r²SCAN+rVV10 run on polar orthorhombic (Pca21) HfO₂ with Gd on 12.5% of the cation sites and compensating vacancies on 3.12% of the O sites, (001)-oriented film at -2% epitaxial strain, biaxial, one Hf₂₈Gd₄O₆₂ special quasirandom structure, uniform switching in which polar layers become spacers and vice versa (remark: this method missed its lab check; includes an atom's hop to another site; real films switch at far lower fields) finished: ideal coercive field from the steepest point of the switching energy profile, forward = 11.1 MV/cm, backward-switching intrinsic Ec, from the steepest gradient of the energy–polarization path = 2.9 MV/cm